Simulation summary

## Mg2CdZn3O6 (R3)
LDA results
remark: doubtful: it includes the strain energy of another functional's geometry
energy of mixing from MgZnO2 and CdZnO2 in the P3m1 structure: -4.928 meV/atom